Calculated properties

| crystal | case | theory | remark | ETS relative to the separated reactants [eV] | ETS − EIS, with the adsorbed state as initial state (IS) [eV] |
|---|---|---|---|---|---|
| amorphous SiO2 with 4.1 OH per 100 Å² of surface | reaction O-[C4H12NSi]* + HfCl4 → O-HfCl3* + [C4H12NSi]Cl at a full inhibitor layer of bis(dimethylamino)dimethylsilane (bound by SiMe2(NMe2)2 + H* → SiC4H12N* + C2H7N; 2.1 per nm²), 1.45 nm² cell | ωB97M-V//r2SCAN+rVV10 | not checked against measurements; from a constrained structure, not a true saddle; one patch of a glass that a learned potential made; the slab has a lower form | 0.09 | 1.45 |